| formula | case | method | remark | result |
|---|---|---|---|---|
| short-circuited Mo(110)/Hf₀.₅Zr₀.₅O₂(001)/Mo(110) capacitor with a polar Pca2_1 film | 8 cation planes thick, ordered alloy, bcc Mo strained to fit the film, abrupt single-domain model, polarization counted from cubic fluorite, with 1/2 O removed and 1/2 N added for each outermost cation at its top interface, polarized away from the top interface, at the interface that the polarization points away from | r2SCAN+rVV10 | not checked against measurements | number of contacts per unit area between film N and electrode Mo atoms 11.4 per nm²; minimum N(film)–Mo(electrode) interatomic distance d_min 2.07 Å; average N–Mo contact length (N in the film, Mo in the electrode) 2.15 Å; number of contacts per unit area between film O and electrode Mo atoms 11.4 per nm²; minimum O(film)–Mo(electrode) interatomic distance d_min 2.08 Å; average O–Mo contact length (O in the film, Mo in the electrode) 2.22 Å |
| a shorted capacitor of wurtzite AlN (0001) between Mo(111) electrodes | 8 cation planes thick, bcc Mo strained to fit the film, abrupt single-domain model, at the interface that the polarization points away from | r2SCAN+rVV10 | not checked against measurements; an electrode reconstructed | number of contacts per unit area between film N and electrode Mo atoms 14.7 per nm²; minimum N(film)–Mo(electrode) interatomic distance d_min 1.97 Å; average N–Mo contact length (N in the film, Mo in the electrode) 2.36 Å; number of contacts per unit area between film Al and electrode Mo atoms 14.7 per nm²; minimum Al(film)–Mo(electrode) interatomic distance d_min 2.62 Å; average Al–Mo contact length (Al in the film, Mo in the electrode) 2.95 Å |
| wurtzite Al₀.₆₇Sc₀.₃₃N(0001) capacitor with short-circuited Mo(110) electrodes | 6 cation planes thick, ordered alloy with zigzag chains of the rarer cation, bcc Mo strained to fit the film, abrupt single-domain model, at the interface that the polarization points away from | r2SCAN+rVV10 | not checked against measurements | number of contacts per unit area between film N and electrode Mo atoms 19.3 per nm²; minimum N(film)–Mo(electrode) interatomic distance d_min 2.07 Å; average N–Mo contact length (N in the film, Mo in the electrode) 2.33 Å; number of contacts per unit area between film Al and electrode Mo atoms 13.3 per nm²; minimum Al(film)–Mo(electrode) interatomic distance d_min 2.66 Å; average Al–Mo contact length (Al in the film, Mo in the electrode) 2.92 Å |